{"formula": "FeLaBaO4", "sg": "Pnma, no. 62", "xc": "r2SCAN+U", "electric field gradient Vzz at Ba [×10²¹ V/m²]": 9.32, "asymmetry parameter of the electric field gradient at Ba": 0.45, "Ba quadrupolar coupling constant CQ (absolute value) [MHz]": 53.2, "highest zero-field quadrupole resonance frequency of the Ba nuclei [MHz]": 27.5, "electric field gradient Vzz at La [×10²¹ V/m²]": -8.72, "asymmetry parameter of the electric field gradient at La": 0.12}
{"formula": "IrRuLa4", "sg": "Cmmm, no. 65", "xc": "r2SCAN meta-GGA", "electric field gradient Vzz at Ru [×10²¹ V/m²]": -3.27, "asymmetry parameter of the electric field gradient at Ru": 0.81, "Ru quadrupolar coupling constant CQ (absolute value) [MHz]": 36.3, "highest zero-field quadrupole resonance frequency of the Ru nuclei [MHz]": 9.92}
{"formula": "FeMnScSi2", "sg": "I-4m2, no. 119", "xc": "r2SCAN meta-GGA", "electric field gradient Vzz at Sc [×10²¹ V/m²]": -0.63, "asymmetry parameter of the electric field gradient at Sc": 0.00, "Sc quadrupolar coupling constant CQ (absolute value) [MHz]": 3.33, "highest zero-field quadrupole resonance frequency of the Sc nuclei [MHz]": 0.714, "electric field gradient Vzz at Mn [×10²¹ V/m²]": 1.81, "asymmetry parameter of the electric field gradient at Mn": 0.00}
{"formula": "Pd4YLaSi4", "sg": "P4/mmm, no. 123", "xc": "r2SCAN meta-GGA", "electric field gradient Vzz at Pd [×10²¹ V/m²]": 1.28, "asymmetry parameter of the electric field gradient at Pd": 0.01, "Pd quadrupolar coupling constant CQ (absolute value) [MHz]": 20.4, "highest zero-field quadrupole resonance frequency of the Pd nuclei [MHz]": 6.13}
{"formula": "RhYSb2", "sg": "P4/nmm, no. 129", "xc": "r2SCAN meta-GGA", "electric field gradient Vzz at Y [×10²¹ V/m²]": -2.63, "asymmetry parameter of the electric field gradient at Y": 0.00, "electric field gradient Vzz at Rh [×10²¹ V/m²]": -0.48, "asymmetry parameter of the electric field gradient at Rh": 0.00}
{"formula": "Co2YbGe2", "sg": "I4/mmm, no. 139", "xc": "r2SCAN meta-GGA", "electric field gradient Vzz at Co [×10²¹ V/m²]": -2.74, "asymmetry parameter of the electric field gradient at Co": 0.00, "Co quadrupolar coupling constant CQ (absolute value) [MHz]": 27.8, "highest zero-field quadrupole resonance frequency of the Co nuclei [MHz]": 5.97, "electric field gradient Vzz at Ge [×10²¹ V/m²]": 7.26, "asymmetry parameter of the electric field gradient at Ge": 0.00}
{"formula": "InZn4Ag8", "sg": "C2/m, no. 12", "xc": "r2SCAN meta-GGA", "electric field gradient Vzz at In [×10²¹ V/m²]": -3.99, "asymmetry parameter of the electric field gradient at In": 0.33, "In quadrupolar coupling constant CQ (absolute value) [MHz]": 74.6, "highest zero-field quadrupole resonance frequency of the In nuclei [MHz]": 12.3}
{"formula": "CuPd3Ca2Sb4", "sg": "P-4m2, no. 115", "xc": "r2SCAN meta-GGA", "electric field gradient Vzz at Ca [×10²¹ V/m²]": 0.84, "asymmetry parameter of the electric field gradient at Ca": 0.31, "Ca quadrupolar coupling constant CQ (absolute value) [MHz]": 0.825, "highest zero-field quadrupole resonance frequency of the Ca nuclei [MHz]": 0.175, "electric field gradient Vzz at Cu [×10²¹ V/m²]": -0.27, "asymmetry parameter of the electric field gradient at Cu": 0.00}
{"formula": "DyCoC6N6", "sg": "P63/mmc, no. 194", "xc": "r2SCAN meta-GGA", "electric field gradient Vzz at N [×10²¹ V/m²]": -5.37, "asymmetry parameter of the electric field gradient at N": 0.01, "N quadrupolar coupling constant CQ (absolute value) [MHz]": 2.65, "highest zero-field quadrupole resonance frequency of the N nuclei [MHz]": 2.00}
{"formula": "MgTl6Cl8", "sg": "Fm-3m, no. 225", "xc": "r2SCAN+rVV10", "electric field gradient Vzz at Tl [×10²¹ V/m²]": 8.23, "asymmetry parameter of the electric field gradient at Tl": 0.41, "electric field gradient Vzz at Mg [×10²¹ V/m²]": 0.00}
{"formula": "CoLi2NaF6", "sg": "P1, no. 1", "xc": "r2SCAN+U", "electric field gradient Vzz at Na [×10²¹ V/m²]": 0.45, "asymmetry parameter of the electric field gradient at Na": 0.39, "Na quadrupolar coupling constant CQ (absolute value) [MHz]": 1.14, "highest zero-field quadrupole resonance frequency of the Na nuclei [MHz]": 0.586, "electric field gradient Vzz at Co [×10²¹ V/m²]": 21.2, "asymmetry parameter of the electric field gradient at Co": 0.05}
{"formula": "C2H2O4Pb", "sg": "P212121, no. 19", "xc": "r2SCAN+rVV10", "electric field gradient Vzz at Pb [×10²¹ V/m²]": -4.50, "asymmetry parameter of the electric field gradient at Pb": 0.91}